| formula | symmetry | system | functional | remark | result |
|---|---|---|---|---|---|
| HfC | Fm-3m | dissolved Ir, rich limits set by the pure elements or spontaneous vacancies, ignoring other compounds | r2SCAN | this method missed its lab check | equilibrium activation energy for diffusion by the Hf vacancy mechanism, relative to its most stable site (Hf-rich limit) 12.53 eV; equilibrium activation energy for diffusion by the C vacancy mechanism, relative to its most stable site (Hf-rich limit) 3.41 eV; equilibrium activation energy for diffusion by the Hf vacancy mechanism, relative to its most stable site (C-rich limit) 11.09 eV; equilibrium activation energy for diffusion by the C vacancy mechanism, relative to its most stable site (C-rich limit) 7.74 eV |
| amorphous InGaZnO_x (In/Ga/Zn molar ratio 1/2/1) | - | Ga atom (with a share of the trapped electrons; neighbours O at 1.88, 1.97 and 2.03 Å; nearest metal Zn at 2.71 Å; 1.57 Å from the defect) at an O vacancy (charge 0; the missing O was bonded to 1 In, 1 Ga and 1 Zn; nearest metals Ga at 1.6 Å, Zn at 1.8 Å, In at 2.5 Å, Zn at 3.2 Å and Ga at 3.3 Å) | HSE06 on r2SCAN geometries | such values missed their lab check; a learned potential made the glass | ⁷¹Ga quadrupolar coupling constant C_Q -27.3 MHz; η (EFG) 0.56 |
| amorphous InGaZnO_x (In/Ga/Zn molar ratio 1/1/4) | - | In atom (bonded to 5 O; to 6 O without the defect; 2.41 Å from the defect) at an O vacancy (charge 0; the missing O was bonded to 1 In and 3 Zn; nearest metals Zn at 1.5 Å, Zn at 1.6 Å, Zn at 1.6 Å, In at 2.4 Å and Zn at 3.6 Å) | LAK on r2SCAN geometries | such values missed their lab check, which had only other elements; a learned potential made the glass | ¹¹⁵In quadrupolar coupling constant C_Q -217 MHz |
| amorphous In-Ga oxide (In:Ga = 1:1) | - | O atom (bonded to 2 In and 1 Ga; 2.55 Å from the defect) at an O vacancy (charge +2; the missing O was bonded to 1 In and 2 Ga; nearest metals In at 2.2 Å, Ga at 2.4 Å, Ga at 2.8 Å, In at 2.9 Å and In at 3.4 Å) | r2SCAN | such values missed their lab check; a learned potential made the glass; includes a lasting rearrangement of the glass | ¹⁷O quadrupole coupling C_Q (eQV_zz/h) 5.49 MHz; η (EFG) 0.85 |
| wurtzite ZnO | P63mc | N on O's site next to a vacancy of Zn, net spin 2 μB at charge -1 and 1 μB at charge -2 | HSE06 | one charge is never the lowest (negative U); the carrier changes its orbital on the way; from an extrapolated curve; such barriers missed their lab check, and real ones can be far lower | hole capture barrier E_b (classical, CCD, initial charge state q = -2) 0.26 eV |
| decomposition of chemisorbed or physisorbed CH3CH2CH2CH2 to surface-bound CH3CH2CH2CH and H on Al/Ru-terminated RuAl(110) | - | - | harmonic transition-state theory on r2SCAN+rVV10//rev-vdW-DF2 | the same calculation in rev-vdW-DF2 missed its lab check on barriers; the slab's lower magnetic state isn't used | base-10 logarithm of the forward reaction rate constant in s⁻¹ at 200 °C 11.7; base-10 logarithm of the forward reaction rate constant in s⁻¹ at 300 °C 11.9; base-10 logarithm of the forward reaction rate constant in s⁻¹ at 400 °C 12.1; log10 of the reverse reaction rate per site in s⁻¹ at unit coverages and 300 °C 7.8 |
| C | Fd-3m | Ir on C's site, net spin 0 μB at charge +1 and 1 μB at charge 0 | r2SCAN | such values missed their lab check | FWHM at 0 K of the luminescence from electron capture by a centre of charge +1 0.15 eV; emission linewidth at 0 K for hole capture by the 0 charge state 0.23 eV |
| amorphous In2O3 | - | In atom (bonded to 6 O at 2.09 to 2.23 Å), defect-free, quenched sample 5 | r2SCAN | such values missed their lab check, which had only other elements; a learned potential made the glass | ¹¹⁵In quadrupolar coupling constant C_Q -140 MHz; η (EFG) 0.47 |